DFT results

Compound & Case & Theory & Result \\
\hline
monoclinic gallium oxide & O monovacancy neighboring a Hf-for-Ga substitution & PBE0 & binding energy (positive if they attract) (Hf_Ga(+1) + v_O(0) → Hf_Ga–v_O(+1)) -0.56 eV \\
rhombohedral perovskite lanthanum aluminate & O monovacancy neighboring a Hf-for-Al substitution & HSE06 hybrid DFT & binding energy (positive if they attract) (Hf_Al(+1) + v_O(0) + e⁻ → Hf_Al–v_O(0)) 0.51 eV; binding energy (positive if they attract) (Hf_Al(+1) + v_O(0) + 2 e⁻ → Hf_Al–v_O(-1)) 0.79 eV \\